1. monoclinic V3O4 [C2/c, #15]: a test of r²SCAN+U's magnetic order (no splitting calculated) (remark: not an altermagnet) average altermagnetic spin splitting (HSE06) 0.000 eV
2. tetragonal Ba4Sm4Zn2Ni2Mn2Fe2O21 [P-4m2, #115]: a study of an altermagnet's splitting in HSE06 (with r²SCAN's k-mesh correction) (remark: from a coarse k-mesh) average altermagnetic spin splitting (HSE06) 0.101 eV
3. monoclinic NaLa2RuO6 [P21/c, #14]: a study of an altermagnet's splitting in HSE06 (with r²SCAN's k-mesh correction) (remark: from a coarse k-mesh) average altermagnetic spin splitting (HSE06) 0.025 eV
4. monoclinic Bi2FeMoO7 [Cc, #9]: hybrid DFT (HSE06) average altermagnetic spin splitting (HSE06) 0.234 eV
5. tetragonal Ba4MnFeWSbO12 [P42mc, #105]: hybrid DFT (HSE06) average altermagnetic spin splitting (HSE06) 0.178 eV
6. monoclinic Cu12Mo3O16(SO4)5 [Pm, #6]: a test of r²SCAN+U's magnetic order (no splitting calculated) (remark: not an altermagnet) average altermagnetic spin splitting (HSE06) 0.000 eV
7. tetragonal MnNbO4 [I41md, #109]: a test of r²SCAN+U's magnetic order (no splitting calculated) average altermagnetic spin splitting (HSE06) 0.000 eV
8. CrXeF6 [P21/c]: a test of r²SCAN+rVV10's magnetic order (no splitting calculated) average altermagnetic spin splitting (HSE06) 0.000 eV
9. tetragonal ZrTcO4 [I41md, #109]: hybrid DFT (HSE06) average altermagnetic spin splitting (HSE06) 0.137 eV
10. tetragonal TaMo2O6 [P-421m, #113]: a test of r²SCAN+U's magnetic order (no splitting calculated) (remark: not an altermagnet) average altermagnetic spin splitting (HSE06) 0.000 eV
11. tetragonal Y2Cu2O5 [I41/amd, #141]: hybrid DFT (HSE06) average altermagnetic spin splitting (HSE06) 0.080 eV
12. monoclinic Bi4MnFe3O12 [Cc, #9]: hybrid DFT (HSE06) average altermagnetic spin splitting (HSE06) 0.024 eV